DFT results

Task: estimate the r²SCAN with HSE06 band edges result for a Mn atom occupying a Sr lattice site in monoclinic Sr3B2S6 [C2/c] (8f site at (0.16, 0.49, 0.59), most favorable growth conditions for the defect).
Answer: E_form (EF at midgap) 1.21 eV

Task: estimate the r²SCAN+rVV10 result for I4/mcm TlInTe2(100) on I-42d SiO2(101).
Answer: W_sep 0.16 J/m², closest atomic contact across the interface 3.28 Å and interfacial dipole shift 0.24 eV

Q: What does HSE06 + spin-orbit coupling give for p-type carriers in rhombohedral Ba3Bi2O8 [R-3m]?
A: The Seebeck coefficient at 300 K and a carrier concentration of 1e+18 cm⁻³ is 558 μV/K, the Seebeck coefficient at 300 K and a carrier concentration of 1e+19 cm⁻³ is 362 μV/K, the Seebeck coefficient at 300 K and a carrier concentration of 1e+20 cm⁻³ is 185 μV/K and the Seebeck coefficient at 300 K and a carrier concentration of 1e+21 cm⁻³ is 88 μV/K.

Q: What does r²SCAN shifted to the HSE06 gap give for rhombohedral Na6OsO6 [R-3]?
A: The photovoltaic efficiency limit of a 0.5 μm film from direct optical transitions is 19.2 %.